Computed values

Task: estimate the r2SCAN meta-GGA result for orthorhombic LaIrPt (space group Imma).
Answer: λ 0.525 and electronic mean free path ℓ at room temperature 3.566 nm

Task: estimate the r2SCAN meta-GGA result for orthorhombic TiNbMg (space group Imm2).
Answer: λ 0.347 and electronic mean free path ℓ at room temperature 6.338 nm

Task: estimate the GGA-PBEsol result for AuIn2 (space group C2/c).
Answer: λ 0.642 and electronic mean free path ℓ at room temperature 8.735 nm

Task: estimate the GGA-PBEsol result for orthorhombic HfTi3C4 (space group Cmmm) (using the NbTi3C4 cell parameters).
Answer: λ 0.193 and electronic mean free path ℓ at room temperature 22.28 nm

Q: What does r2SCAN meta-GGA give for cubic MgRuRhSi (space group F-43m)?
A: The λ is 0.134 and the electronic mean free path ℓ at room temperature is 32.84 nm.

Task: estimate the r2SCAN meta-GGA result for TiTaW6 (space group Amm2).
Answer: λ 0.236 and electronic mean free path ℓ at room temperature 16.04 nm

Q: What does r2SCAN meta-GGA give for triclinic CuAl7 (space group P-1)?
A: The λ is 0.438 and the electronic mean free path ℓ at room temperature is 14.53 nm.

Q: What does r2SCAN meta-GGA give for orthorhombic HfTi3N4 (space group Pmmm)?
A: The λ is 0.777 and the electronic mean free path ℓ at room temperature is 3.421 nm.